Simulation summary

Compound & Case & Functional & Remark & IE_v [eV] & EA_vert [eV] & Adiabatic electron affinity (EA_a) [eV] & Vertical detachment energy (VDE) of the anion [eV] \\
\hline
gaseous Al(iPr)Cl & name: chloro(isopropyl)aluminium & B2GP-PLYP-D3(BJ)//ωB97X-D3(BJ) & not checked against measurements & 7.46 & 1.10 & 1.49 & 1.79 \\